Simulation summary

Si(111) with a monolayer of H (one on each outermost Si atom), etch step (*Si)Si(OH)3 + HF(g) → *SiH + SiF(OH)3(g) (HF breaking the last Si-Si back bond), cell area 1.15 nm² / r2SCAN+rVV10 / Si-F distance at the transition state (a bond that the reaction forms): 2.11 Å / Si-H distance at the transition state (a bond that the reaction forms): 1.76 Å / scissile F–H bond length in the transition structure: 1.26 Å / TS bond distance of the Si–Si bond cleaved in the reaction: 2.66 Å / lower bound on the imaginary frequency of the transition state: 901 cm^-1
amorphous SiO2 surface with a coverage of 4.1 OH/nm², etch step (*O)3Si(OH) + HCOOH(g) → (*O)2Si(OCHO)(OH) + *OH (HCOOH breaking the Si-O back bond), at the silicon atom originally bound to oxygen at 1.59, 1.62, 1.64 and 1.65 Å, with the 1.62 Å bond being cleaved, 1.45 nm² slab model / HSE06-D3(BJ)//r2SCAN+rVV10 (remark: not checked against measurements; one patch of a glass that a learned potential made; one site of one small amorphous model; the surface is metastable, as it has a lower form) / E_ads of the reactant (negative if bound): -0.91 eV / product energy minus the sum of the isolated reactant energies: 0.48 eV / ΔE_rxn (separated reactants → product, best site found): -0.98 eV
the gas-phase reaction La(SH)3 → La(SH)2 + SH / a collision-limit estimate on PBE0-D3(BJ) (remark: not checked against measurements) / log10 of an upper bound on the high-pressure rate constant in s⁻¹ at 200 °C: -24.6 / log10 of an upper bound on the high-pressure rate constant in s⁻¹ at 300 °C: -17.1 / log10 of an upper bound on the high-pressure rate constant in s⁻¹ at 400 °C: -11.9
SiI4 adsorbed on hydroxylated α-Al2O3(0001), with 15.3 bridging OH per nm², coverage 0.73 per nm², intact / RPBE-D3//r2SCAN+rVV10 (remark: not checked against measurements) / E_ad (negative values indicate attraction to the surface): -0.69 eV
adsorbate-free Ru(0001), surface Ru atom (bonded to 9 Ru, and to Ga and Cl of the adsorbate; 0.1 Å above the adsorbate-free surface's top heavy atom; one of 3 alike) beside intact adsorbed GaCl3, adsorbate coverage of 0.99 per nm² / r2SCAN ΔSCF on r2SCAN+rVV10 geometries (remark: its lab check passed, but had no case like this; at best metastable, as a reacted form is lower) / Ru 3d5/2 BE (vs. E_F, one-point calibration to experiment): 279.66 eV / Ru 3d5/2 CLS relative to the substrate component: -0.33 eV / Ru 3d5/2 CLS in the initial-state approximation, relative to the substrate peak: -0.29 eV / screening component of the substrate-referenced ruthenium 3d5/2 binding-energy shift: -0.04 eV
the reaction RhCp(CO)2* → Rh(cyclo[CCHCHCHCH])(CO)2* + H* on Rh(111) precovered with 10.2 O per nm², 1.57 nm² cell / r2SCAN+rVV10//rev-vdW-DF2 (remark: the same calculation in rev-vdW-DF2 missed its lab check on clean surfaces' barriers; the slab's lower magnetic state isn't used) / energy barrier for the surface reaction from the adsorbed initial state: 1.53 eV / E_TS relative to the gas-phase reactant: -1.46 eV / difference in gas-referenced transition-state energy between the covered and clean surfaces (covered − clean): 1.74 eV
gas-phase reaction Zn(NEt2)2 → Zn(NHEt)(NEt2) + C2H4 / PBE0-D3(BJ) (remark: not checked against measurements) / 298 K reaction enthalpy: 97.0 kJ/mol / reaction entropy ΔS_r (298 K, 1 bar): 179 J/(mol K)
W(CO)6 over fluorinated m-HfO2(001) (7.6 F_br per nm²), adsorbed without dissociation, 0.95/nm² / HSE06-D3//r2SCAN+rVV10 (remark: not checked against measurements; one of several forms of this termination; the surface is metastable, as it has a lower form) / E_ad (negative values indicate attraction to the surface): -1.04 eV
reaction 3 Mo(PF3)6(g) + 1/3 Si3H8(g) → Mo3Si(s) + 18 PF3(g) + 4/3 H2(g) / RPBE//rev-vdW-DF2 (remark: this method missed its lab check, putting depositions too far uphill) / ΔE_el for the reaction: 4.23 eV / free energy change of the reaction at 200 °C, 1 bar of each gas: -9.43 eV / free energy change of the reaction at 300 °C, 1 bar of each gas: -12.00 eV / free energy change of the reaction at 400 °C, 1 bar of each gas: -14.51 eV
vacuum-separated ZrO2 (101) slab containing 3 cation planes and constructed from the tetragonal structure (space group P42/nmc), indexing cell: 3.6 × 3.6 × 5.2 Å, surface substitution: O → 2 F, count on each face: 4 per 45 Å² cell / r2SCAN+rVV10 (remark: not checked against measurements; it may have no barrier to the lower form; only metastable) / surface stress component parallel to the 7.19 Å lattice vector (positive = tensile): -3.48 N/m / τ_⊥ (surface stress normal to the 7.19 Å cell edge, tension positive): -3.92 N/m / abs. shear surface stress (along the 7.19 Å cell axis): 0.00 N/m
bare Mo(110) substrate, ordered monolayer of the alcohol C18H38O (R-OH → RO* + ½ H2, R = octadecyl) / rev-vdW-DF2 (remark: not checked against measurements; a small difference, which magnifies errors) / reaction energy ΔE_r per molecule inserted into the monolayer (from 3.58 to 4.09 molecules/nm², negative if downhill): -2.8 eV / reaction energy ΔE_r per molecule inserted into the monolayer (from 4.09 to 4.77 molecules/nm², negative if downhill): -2.8 eV
gas-phase formation of PtHF5 and SiH3SiH2F from PtF6 and Si2H6 via ligand exchange / ωB97X-D3(BJ) / reacting Pt-F bond length in reactant 1: 1.82 Å / Pt-F Mayer BO (reacting bond, reactant 1): 0.93 / Hirshfeld charge of Pt in the first reactant: 1.05 e / reacting Si-H bond distance in reactant 2: 1.49 Å / BO_Mayer(Si–H) of the reacting bond in reactant 2: 0.95 / q_Hirshfeld(Si) at the reaction site in reactant 2: 0.2 e
gaseous WCl2(OH)⁻, triplet, anion of: dichloro(hydroxo)tungsten / ωB97M-V//ωB97X-D3(BJ) (remark: a ground state's spin is unsure) / electronic energy difference E(quintet) − E(triplet): 0.04 eV
bare TiN(100), reaction [C2H3O2]* + MoCp2H2 → H* + [C2H3O2]MoH(C5H5)2* (MoCp2H2 = bis(cyclopentadienyl)dihydridomolybdenum) at a full inhibitor layer of acetic acid (bound by AcOH → C2H3O2* + ½ H2; 5.6 per nm²), 1.78 nm² cell, gas at 10 Pa / transition-state theory on r2SCAN+rVV10 (remark: not checked against measurements; a higher saddle may lie on the way; an unconfirmed saddle; the product can fall back, so it assumes a further step that takes 1 s; with estimated vibrations) / log10 of the net rate per site in s⁻¹ at 150 °C, ignoring competing reactions: -33.1 / log10 of the net rate per site in s⁻¹ at 250 °C, ignoring competing reactions: -28.8 / log10 of the net rate per site in s⁻¹ at 350 °C, ignoring competing reactions: -26.4
cubic scandium thallium boride (Sc3TlB) (space group Pm-3m, #221), DFT-r2SCAN optimised crystal structure / LAK + Boltzmann transport with a constant relaxation time (remark: the same calculation in r2SCAN missed its lab check on Hall coefficients for a constant mean free path) / ordinary low-field Hall coefficient R_H at 295 K (negative for electrons): 8.63 ×10⁻¹⁰ m³/C
an N vacancy near the interface of Si3N4 on the polar faces of Al0.25Ga0.75N, 0.8 Å into the Al0.25Ga0.75N from interface 2, the N face, (000-1), of Al0.25Ga0.75N against Si3N4, at a site bonded to 3 Ga + 1 Si / TASK (remark: one site in one model; shallow levels aren't counted) / preferred charge state in the p-type limit (Fermi level at the Al0.25Ga0.75N VBM): 3 e / thermodynamically stable charge state at E_F = E_CBM in Al0.25Ga0.75N: -1 e